Simulation summary

transition-state theory with Eckart tunneling on PW6B95-D3(BJ)//ωB97X-D3(BJ) run on gas-phase reaction WCl5 + Si(OCH3)(OSiH3)3 → W(OSi(OSiH3)3)Cl4 + CH3Cl, second reactant: a molecular model of a methoxy group; surface modeled: silica (remark: not checked against measurements; strong spin-orbit coupling is left out) finished: log10 of the high-pressure-limit rate constant (cm³ molecule⁻¹ s⁻¹) at 100 °C = -25.9, log10 of the high-pressure-limit rate constant (cm³ molecule⁻¹ s⁻¹) at 200 °C = -23.8, log10 of the high-pressure-limit rate constant (cm³ molecule⁻¹ s⁻¹) at 300 °C = -22.4, log10 of the high-pressure-limit rate constant (cm³ molecule⁻¹ s⁻¹) at 400 °C = -21.3
transition-state theory with Eckart tunneling on r²SCAN-D4//ωB97X-D3(BJ) run on gas-phase oxidative-addition pathway from Mo(CO)₅ + SiH₄ to MoH(SiH₃)(CO)₅ (remark: the same calculation in ωB97M-V missed its lab check on rates; a far lower saddle may exist; may be far slower at low pressure) finished: log10 of the high-pressure-limit rate constant (cm³ molecule⁻¹ s⁻¹) at 100 °C = -17.7, log10 of the high-pressure-limit rate constant (cm³ molecule⁻¹ s⁻¹) at 200 °C = -16.6, log10 of the high-pressure-limit rate constant (cm³ molecule⁻¹ s⁻¹) at 300 °C = -15.9, log10 of the high-pressure-limit rate constant (cm³ molecule⁻¹ s⁻¹) at 400 °C = -15.3
transition-state theory with Eckart tunneling on PW6B95-D3(BJ)//ωB97X-D3(BJ) run on gas-phase reaction WCl5 + SiF(OH)(OSiH3)2 → W(OSiF(OSiH3)2)Cl4 + HCl, second reactant: a molecular model of a silanol beside a fluoride; surface modeled: silica (remark: not checked against measurements; overstated, as the saddle lies below the reactants; strong spin-orbit coupling is left out) finished: log10 of the high-pressure-limit rate constant (cm³ molecule⁻¹ s⁻¹) at 100 °C = -15.7, log10 of the high-pressure-limit rate constant (cm³ molecule⁻¹ s⁻¹) at 200 °C = -15.9, log10 of the high-pressure-limit rate constant (cm³ molecule⁻¹ s⁻¹) at 300 °C = -16.1, log10 of the high-pressure-limit rate constant (cm³ molecule⁻¹ s⁻¹) at 400 °C = -16.1
transition-state theory with Eckart tunneling on PBE0-D3(BJ)//ωB97X-D3(BJ) run on the gas-phase oxidative addition Ni(CO)3 + Si2H6 → Ni(SiH3)2(CO)3 (remark: the same calculation in ωB97M-V missed its lab check on rates; may be far slower at low pressure) finished: log10 of the high-pressure-limit rate constant (cm³ molecule⁻¹ s⁻¹) at 100 °C = -15.2, log10 of the high-pressure-limit rate constant (cm³ molecule⁻¹ s⁻¹) at 200 °C = -14.9, log10 of the high-pressure-limit rate constant (cm³ molecule⁻¹ s⁻¹) at 300 °C = -14.7, log10 of the high-pressure-limit rate constant (cm³ molecule⁻¹ s⁻¹) at 400 °C = -14.5
transition-state theory with Eckart tunneling on r²SCAN-D4//ωB97X-D3(BJ) run on gas-phase abstraction Mo(PhEt)2 + H → Mo(cyclo[C(CHCH3)CHCHCHCHCH])(PhEt) + H2, PhEt: ethylbenzene (remark: not checked against measurements) finished: log10 of the high-pressure-limit rate constant (cm³ molecule⁻¹ s⁻¹) at 100 °C = -9.8, log10 of the high-pressure-limit rate constant (cm³ molecule⁻¹ s⁻¹) at 200 °C = -9.8, log10 of the high-pressure-limit rate constant (cm³ molecule⁻¹ s⁻¹) at 300 °C = -9.9, log10 of the high-pressure-limit rate constant (cm³ molecule⁻¹ s⁻¹) at 400 °C = -9.8
transition-state theory with Eckart tunneling on r²SCAN-D4//ωB97X-D3(BJ) run on the gas-phase ligand exchange SiCl4 + Al(CH3)3 → SiCl3CH3 + Al(CH3)2Cl (remark: not checked against measurements) finished: log10 of the high-pressure-limit rate constant (cm³ molecule⁻¹ s⁻¹) at 100 °C = -25.3, log10 of the high-pressure-limit rate constant (cm³ molecule⁻¹ s⁻¹) at 200 °C = -23.1, log10 of the high-pressure-limit rate constant (cm³ molecule⁻¹ s⁻¹) at 300 °C = -21.6, log10 of the high-pressure-limit rate constant (cm³ molecule⁻¹ s⁻¹) at 400 °C = -20.6
transition-state theory with Eckart tunneling on PBE0-D3(BJ)//ωB97X-D3(BJ) run on the gas-phase reaction MoO2Br2 + Si(OOH)(OSiH3)3 → MoO2(OOSi(OSiH3)3)Br + HBr, second reactant: a molecular model of a hydroperoxide; surface modeled: silica (remark: not checked against measurements; another of the model's groups binds in the highest saddle, which may lie too low) finished: log10 of the high-pressure-limit rate constant (cm³ molecule⁻¹ s⁻¹) at 100 °C = -20.6, log10 of the high-pressure-limit rate constant (cm³ molecule⁻¹ s⁻¹) at 200 °C = -19.8, log10 of the high-pressure-limit rate constant (cm³ molecule⁻¹ s⁻¹) at 300 °C = -19.3, log10 of the high-pressure-limit rate constant (cm³ molecule⁻¹ s⁻¹) at 400 °C = -18.9
transition-state theory with Eckart tunneling on ωB97M-V//ωB97X-D3(BJ) run on homogeneous gas reaction in which AlH(CH₃)₂ and Zn(C₂H₅)₂ swap ligands to yield AlH(C₂H₅)(CH₃) and Zn(C₂H₅)(CH₃) (remark: not checked against measurements; part of the path wasn't followed, so the barrier may be higher; overstated, as the saddle lies below the reactants; another path may be far faster) finished: log10 of the high-pressure-limit rate constant (cm³ molecule⁻¹ s⁻¹) at 100 °C = -10.5, log10 of the high-pressure-limit rate constant (cm³ molecule⁻¹ s⁻¹) at 200 °C = -11.5, log10 of the high-pressure-limit rate constant (cm³ molecule⁻¹ s⁻¹) at 300 °C = -12.1, log10 of the high-pressure-limit rate constant (cm³ molecule⁻¹ s⁻¹) at 400 °C = -12.5